DFT results

Compound, Symmetry, Case, Method, Remark, Result
VNbO4, P21/c, -, r2SCAN+D3(BJ), -, net moment 0.33 μB/atom
ordered AlP0.5As0.5, Cm, "(010) face, 6.0 Å film", PBE+D3, -, ionization energy 5.27 eV
LiCa2Mg, Fm-3m, "substitutional silver on the lithium site (AgLi), 1 in 8", GGA-PBE, -, density of states within about 0.4 eV of the Fermi level 0.903 states/eV per atom
Pb2SnSe3, P2/m, "neutral interstitial hydrogen (H_i), 24-atom cell, from the pure elements", rSCAN, doubtful: it includes the strain energy of another functional's geometry, defect formation energy 1.29 eV
SnSi5, P3m1, "(11-20) surface, 6.0 Å film, hydrogen-capped", r²SCAN, -, distance between the film's outermost nuclei other than H 4.269 Å; shortest distance between two atoms other than H 2.343 Å
HfZr2Ti3N6, Cm, "substitutional sulfur on the nitrogen site (SN) (next to 1 Hf, 3 Ti and 2 Zr), 16.7% S", r²SCAN, -, density of states within about 0.4 eV of the Fermi level 0.398 states/eV per atom
Pb6S5Se, C2/m, -, GGA-PBE, -, bulk modulus 52 GPa
SnGeO4, Cmmm, "(010) surface, 6.6 Å film", GGA-PBE, -, electron affinity 6.29 eV
MoRu2Al, Fm-3m, "(110) face, 8.6 Å film", GGA-PBE, -, work function 4.70 eV
Sr2Pb2Bi3Cl3, Cm, -, PET-MAD-S 1.6 (machine-learned potential), -, volume 34.1 Å³/atom
CrPCl, P3m1, "freestanding sheet, 2 layers", LDA, -, largest spin moment on one atom 2.290 μB
Ru2Pt, Immm, "substitutional manganese on the ruthenium site (MnRu), 1 in 18", GGA-PBE, -, density of states within about 0.4 eV of the Fermi level 0.963 states/eV per atom; spin polarisation near the Fermi level 0.07 %; net spin moment of the cell 1.242 μB; largest spin moment on one atom 2.754 μB
ZrPtSi, F-43m, "(110) surface, 8.7 Å film", GGA-PBE, -, surface energy 1.95 J/m2
Janus SnSSe, P3m1, "sheet, 3 layers", HSE06@PBE, doubtful, ionization energy 6.83 eV
MgSnAs2, R3m, "(11-20) face, 8.6 Å film", GGA-PBEsol, -, mean distance to the nearest neighbour 2.553 Å; distance between the film's outermost nuclei 7.409 Å; shortest distance between two atoms 2.488 Å
In2Ga2SSe3, P3m1, "substitutional germanium on the gallium site (GeGa) (next to 1 In and 3 Se), under +1% of biaxial strain in the (0001) plane (on the ordered crystal's own axes), 1 in 8", LDA, "doubtful: the moment doesn't fit the electron count, so bands are partly filled on this k-mesh", net spin moment of the cell 0.555 μB; largest spin moment on one atom 0.107 μB
AgBiPI, R3m, "(11-20) face, 4.1 Å film", HSE, -, electron affinity 3.63 eV
Co2CdSi, P4/mmm, "(110) face, 3.9 Å film", GGA-PBE, -, surface energy 1.65 J/m2
hexagonal close-packed Os, -, "neutral vacancy (VOs), 36-atom cell", GGA-PBEsol, doubtful, density of states within about 0.4 eV of the Fermi level 0.624 states/eV per atom
PdNiSi2, -, "film, in (010) orientation,, about 11 Å thick (on the ordered crystal's own axes), with Ge for the outermost Si", GGA-PBE, -, density of states within about 0.2 eV of the Fermi level 0.432 states/eV per atom
Hf4Ti4C5, C2/m, -, GGA-PBEsol, -, volume 13.5 Å³/atom
Ta3Ge2Si4, C2, -, GGA-PBEsol, -, density of states within about 0.4 eV of the Fermi level 0.310 states/eV per atom
YSc2N3, C2/m, "substitutional oxygen on the nitrogen site (ON) (site 3 of 4), 1 in 12", r2SCAN+rVV10, doubtful: it includes the strain energy of another functional's geometry, substitution energy -3.12 eV
LaSb2, Cmce, -, GGA-PBE, -, volume 31.0 Å³/atom